DFT results

diamond-cubic germanium, pair made of a F interstitial and an O interstitial, experimental lattice parameters, charge state +1, Cs symmetry by HSE => mean distance from O to 2 Ge neighbours (for the defect's O, 64-site cell, one k-point) 1.782 Å, bond length F-Ge (the shortest at the defect, 64-site cell, one k-point) 1.876 Å